## Mn2NbTi (P4/mmm)
r²SCAN results
reflectance at a wavelength of 450 nm: 59 %
reflectance at a wavelength of 550 nm: 58 %
reflectance at a wavelength of 633 nm: 55 %
reflectance at a wavelength of 650 nm: 55 %

## RuMnZrHf (P4mm)
r²SCAN results
average volume per atom: 17 A^3/atom

## LuRa2SbO6 (Fm-3m)
r²SCAN results
Lu 5d electron count per atom (filled states): 1.4
barycentre of the filled part of the Lu 5d band referenced to the valence band edge Ev: -2.61 eV
Lu 4f electron count per atom (filled states): 14
barycentre of the filled part of the Lu 4f band referenced to the valence band edge Ev: -1.75 eV
Sb 5s electron count per atom (filled states): 0.7
barycentre of the filled part of the Sb 5s band referenced to the valence band edge Ev: -7.36 eV

## In3TlY4 (P4/mmm)
r²SCAN results
imaginary dielectric function ε2 (interband only) at 0.5 eV: 16
imaginary dielectric function ε2 (interband only) at 0.75 eV: 22
imaginary dielectric function ε2 (interband only) at 1 eV: 44
imaginary dielectric function ε2 (interband only) at 1.25 eV: 42
imaginary dielectric function ε2 (interband only) at 1.5 eV: 32
imaginary dielectric function ε2 (interband only) at 2 eV: 24

## FeMn2 (Cmcm)
r²SCAN results
maximum local spin magnetic moment μ_spin within a sphere: 3.38 μ_B

## TiGd2O5 (P21/c)
r²SCAN results
heat of formation: -3.6 eV atom⁻¹

## Ir2NbMg2 (Cmmm)
r²SCAN results
⟨q_Bader⟩(Mg): 1.30 e
⟨q_Bader⟩(Nb): 1.45 e
⟨q_Bader⟩(Ir): -2.02 e

## Na6Ge2S7 (C2/c)
r²SCAN results
valence-band separation Ev1 − Ev2: 0.00 eV